* 4H-SiC (space group P6_3mc, no. 186), substitutional Fe impurity at the C site, 4H, C k site, neutral charge state, off-site Fe (interstitial–vacancy-like), defect concentration 1×10²⁰ cm⁻³, 300 K, RTA: HSE06 (partly with r2SCAN force constants) + T-matrix and Boltzmann transport (remark: the same calculation in r2SCAN missed its lab check; from a small supercell, whose images affect the defect strongly) frequency below which phonons contribute 50% of κL 2.4 THz, cutoff phonon mean free path for 50% accumulation of κ_lat 2100 nm